{"compound": "BaP₈", "space_group": "P1̄", "system": "electron carriers", "method": "HSE06+SOC", "highest power factor over relaxation time (900 K) [×10¹⁰ W/(m K² s)]": 36}
{"compound": "AuSn₂SeS₃", "space_group": "R3̄m", "method": "r2SCAN+rVV10", "field gradient Vzz (Au) [×10²¹ V/m²]": 42.2, "field gradient's asymmetry (Au)": 0.00, "quadrupole coupling size (Au) [MHz]": 558, "highest NQR line (Au) [MHz]": 279}
{"compound": "Cd4OS3", "space_group": "Pmn21", "system": "Cd on S's site, site 2a at 0 0.15 0.61, in the growth that favours it most", "method": "r2SCAN with HSE06 band edges", "remark": "further charges may be stable", "formation energy with Fermi level in mid gap [eV]": 0.28}
{"compound": "CsEu₂F₇", "space_group": "C2/m", "method": "DFT (r2SCAN)", "volume [Å³ per atom]": 18.6}